Calculated properties

[DD-PBE0 on HSE06 geometries] wurtzite AlN in P63mc, Ca on Al's site next to S on N's site, charge +1, spin 1/2, about Cs symmetry, nucleus: S with 3 Al at 2.18 to 2.19 Å and 1 Ca at 2.47 Å, part of the defect, 3.52 Å from the atom with the most spin: quadrupole coupling constant (QCC) eQV_zz/h for sulfur-33 = 7.53 MHz, Voronoi spin population of the atom = 0.002 electrons
[HSE06] C in Fd-3m, Mg on C's site next to S on C's site, charge +1, spin 1/2, about C3v symmetry, nucleus: S with 3 C at 1.75 Å and 1 Mg at 2.16 Å, part of the defect, 2.52 Å from the atom with the most spin: quadrupole coupling constant (QCC) eQV_zz/h for sulfur-33 = 19.9 MHz, η = 0.00, Voronoi spin population of the atom = 0.101 electrons, s contribution to the site's PAW-sphere spin magnetisation = 0.051 electrons, PAW-sphere p spin population of the atom = 0.087 electrons, d-projected spin magnetization within the atom's PAW sphere = -0.019 electrons